DFT results

- rutile (TiO2), vacancy-Al pair (Vac_O–Al_Ti), charge +2, spin 1/2, about C1 symmetry, nucleus: Ti with 6 O at 1.87 to 2.18 Å, 2.18 Å from the atom with the most spin: DD-PBE0 on HSE06 geometries ⁴⁷Ti isotropic hyperfine coupling constant 2.41 MHz, titanium-47 axial hyperfine parameter b, defined by A∥ = a + 2b -0.14 MHz, ⁴⁷Ti QCC -23.7 MHz, net unpaired spin inside the atomic Voronoi polyhedron -0.018 electrons